First-principles data

We ran r²SCAN on an O atom (bonded to 2 In and 1 Ga; 3.45 Å from the defect) at interstitial H (charge -1; as a hydroxyl; nearest metals In at 2.6 Å, Zn at 2.6 Å, Ga at 2.7 Å, In at 2.7 Å and In at 2.7 Å) in glassy InGaZnO₄ (remark: not checked against measurements; a learned potential made the glass; metals trap two of the electrons, and in HSE06 such forms are almost never as stable as charge +1; without the cell's charged background, about 0.2 eV higher per unit of positive charge; with the core hole its sign may differ) and found that its initial-state O 1s binding-energy shift (relative to its element's mean in the defect-free film) is -0.84 eV and its initial-state O 1s binding-energy shift (relative to the same atom without the defect) is -0.04 eV.